First-principles data

compound & space group & system & method & remark & result & experimental value \\
\hline
MnIr$_4$ & I4/m, no. 87 & (110) slab, 8.5 Å thick & PBEsol+SOC & not the ground state & net magnetization 0.64 Bohr magnetons per atom & - \\
Ge$_2$SiN$_4$ & I$\bar{4}$2d, no. 122 & Al-on-Ge substitution, dopant: Al, 25% & r2SCAN & - & unit-cell edge length a 6.741 Å; c lattice constant 6.608 Å; average distance from the impurity site to the 4 nearest atoms 1.854 Å; atomic volume change ΔΩ/Ω$_0$ 0.362 % & - \\
Mg$_6$PtAg$_2$ & P$\bar{3}$m1, no. 164 & (10$\bar{1}$0) slab, 16.2 Å thick & MS-PBEl & doubtful: the cells may differ in a second way, such as a distortion that only some of them made, so their differences needn't come from the stated change & electronic density of states near the Fermi level (within about 0.2 eV) 0.407 states/eV per atom & - \\
CsCl-type RuSi & Pm$\bar{3}$m, no. 221 & Sc-on-Ru substitution, on 1 of 16 sublattice sites & r2SCAN & - & electronic density of states near the Fermi level (within about 0.4 eV) 0.312 states/eV per atom & - \\
YPtGa$_2$Al$_4$ & P4/mmm, no. 123 & - & r2SCAN & - & volume 18.1 Å³ per atom & - \\
SrReF$_6$ & Fm$\bar{3}$m, no. 225 & - & r2SCAN & doubtful & effective mass of electrons 3.79 m0 & - \\
BaCuGe$_3$ & I4mm, no. 107 & Sr-on-Ba substitution, on 1 of 5 sublattice sites & r2SCAN & - & unit-cell edge length a 4.533 Å; c lattice constant 10.19 Å; average distance from the impurity site to the 18 nearest atoms 3.453 Å; atomic volume change ΔΩ/Ω$_0$ -1.129 % & - \\
hexagonal Ta$_2$N & P$\bar{3}$1m, no. 162 & - & mBEEF & - & electronic density of states near the Fermi level (within about 0.2 eV) 0.324 states/eV per atom & - \\
U$_2$Pt$_2$In & P4$_2$/mnm, no. 136 & (100) slab, 7.4 Å thick & PBEsol & - & work function 3.44 eV & - \\
anticotunnite Li$_2$O & - & P-on-O substitution, dopant: P, 6.25% & r2SCAN & - & total magnetic moment per cell 1 μB; maximum site-projected spin moment 0.401 μB & - \\
Li2AgAsSe4 & I-42m & - & PET-MAD-S 1.6 (machine-learned potential) & - & stiffness matrix element C44 14.02 GPa; frequency of the highest optical mode at Γ in the computed cell 375.9 1/cm; polycrystalline Poisson's ratio ν (Hill average) 0.339; v$_L$ (polycrystal) 3.356 km s⁻¹; polycrystalline transverse sound velocity 1.655 km s⁻¹; Debye temperature (elastic) 191.4 K & - \\
YNi$_4$Sn$_6$ & I$\bar{4}$2m, no. 121 & - & PBEsol & - & volume 19.0 Å³ per atom & - \\
Ba$_3$SiO & Pnma, no. 62 & - & HSE06 & - & volume 30.8 Å³ per atom & - \\
Ra2Si & Fm-3m & (111) surface, 9.3 Å film & HSE12s & - & calculated band gap E$_g$ 0.00 eV & - \\
MgScCu$_2$ & Fm$\bar{3}$m, no. 225 & Sn-on-Mg substitution, on 1 of 8 sublattice sites & r2SCAN & - & electronic density of states near the Fermi level (within about 0.4 eV) 0.535 states/eV per atom & - \\
LiLuSTe & P3m1, no. 156 & (11$\bar{2}$0) slab, 10.2 Å thick & PET-OMAD-S+D3(BJ) (machine-learned potential) & - & surface energy 0.81 J/m^2 & - \\
La$_2$GeI$_2$ & P$\bar{3}$m1, no. 164 & - & rVV10 & - & effective mass of electrons 0.30 m0 & - \\
RuCo2Cu & I-4m2 & (100) surface, 3.5 Å film & PBEsol & - & calculated band gap E$_g$ 0.00 eV & - \\
Nb$_3$TiC$_2$Sn$_2$ & P3m1, no. 156 & As-on-Sn substitution (next to 6 Nb and 6 Sn), on 1 of 8 sublattice sites & r2SCAN & - & electronic density of states near the Fermi level (within about 0.4 eV) 0.473 states/eV per atom & - \\
TiTaMoAl & P4mm, no. 99 & Hf-on-Ta substitution, on 1 of 8 sublattice sites & BLYP & doubtful: it includes the strain energy of another functional's geometry & substitutional energy -0.10 eV & - \\
Ta$_2$W$_4$CN$_5$ & P3m1, no. 156 & Ti-on-W substitution (site 1 of 4), dopant: Ti, 25% & PBEsol & - & electronic density of states near the Fermi level (within about 0.4 eV) 0.332 states/eV per atom & - \\
Ir$_6$NiGa$_5$ & Immm, no. 71 & (001) slab, 6.4 Å thick & r2SCAN & doubtful & work function 5.14 eV & - \\
PoSe3 & Im-3m & (001) surface, 11.7 Å film & r2SCAN & - & calculated band gap E$_g$ 0.00 eV & - \\
A15 Mo$_3$Ir & - & - & r2SCAN & - & unit-cell edge length a 4.974 Å; density ρ 12.96 g/cm³; average nearest-neighbor distance 2.560 Å; average distance between Ir and its 12 nearest neighbours 2.780 Å & a = 4.959 Å (A15) \\
Co2ZnAl3 & P4/mmm & (101) surface, 5.5 Å film & PBEsol & - & surface energy 2.08 J/m^2 & - \\
Zr$_6$ZnBi$_2$ & P$\bar{6}$2m, no. 189 & - & OFR2 & - & electronic density of states near the Fermi level (within about 0.4 eV) 0.687 states/eV per atom & - \\
IrNi$_3$B$_2$ & - & slab cut parallel to the (100) plane, slab thickness ca. 11 Å, Miller indices {111} in the underlying cubic lattice, Co substitution at the outermost Ir positions & r2SCAN & doubtful & work function 4.49 eV & - \\
IrNi5 & P-62m & (10-10) surface, 11.3 Å film & r2SCAN & - & work function 4.37 eV & - \\
MgCd$_2$Zn$_3$Se$_6$ & Cm, no. 8 & neutral Zn-on-Cd antisite (site 1 of 2), periodic cell with 36 atoms & HSE06 & - & calculated width of the largest electronic gap close to E$_F$ 2.152 eV; calculated energy separation between the highest filled and lowest empty states 2.152 eV & - \\
TaMo$_3$S$_4$Se$_4$ & - & ultrathin sheet & PBEsol & - & electronic density of states near the Fermi level (within about 0.4 eV) 0.338 states/eV per atom & - \\
In$_2$PAs & Pca2$_1$, no. 29 & - & r2SCAN & - & ΔE$_f$ -0.25 eV atom⁻¹ & - \\
TaNb$_2$Mn$_3$ & P4/mmm, no. 123 & (110) slab, 8.6 Å thick & AM05 & - & net magnetization 0.37 Bohr magnetons per atom & - \\